Computed values

## GeSi₇W₄ (Amm2, No. 38), at 2 gigapascals
SCAN results
D(E) averaged from about 0.4 eV below to about 0.4 eV above E_F: 0.099 states/eV per atom